Simulation summary

| Formula | Symmetry | Case | Method | Seebeck coefficient at 900 K and a carrier concentration of 1e+18 cm⁻³ [μV/K] | Seebeck coefficient at 900 K and a carrier concentration of 1e+19 cm⁻³ [μV/K] | Seebeck coefficient at 900 K and a carrier concentration of 1e+20 cm⁻³ [μV/K] | Seebeck coefficient at 900 K and a carrier concentration of 1e+21 cm⁻³ [μV/K] |
|---|---|---|---|---|---|---|---|
| InGeTe₃ | P3̄1m, #162 | p-type conduction | HSE06+SOC | 316 | 433 | 264 | 127 |
| WTeO₆ | R3̄, #148 | p-type conduction | r²SCAN+SOC | 852 | 654 | 456 | 259 |
| Sr₃Ta₂O₈ | R3̄m, #166 | p-type conduction | HSE06+SOC | 854 | 656 | 457 | 259 |
| rocksalt RbH | - | n-type carriers | r²SCAN+SOC | -668 | -470 | -275 | -108 |